formula & symmetry & case & method & remark & conduction band minimum below the vacuum level [eV] \\
\hline
bismuth triiodide & - & two-dimensional crystal & WC & - & 4.09 \\
monoclinic Hf$_2$Sn$_2$S$_3$Se$_5$ & Cm, no. 8 & two-dimensional crystal, 1 layer & rev-vdW-DF2 & doubtful & 5.28 \\
ScNbO4 & I41/a & (001) surface, 5.3 Å film & GGA-PBEsol & - & 3.46 \\
Ga2TeSe & R3m & sheet, 1 layer & GGA-PBE & doubtful & 3.81 \\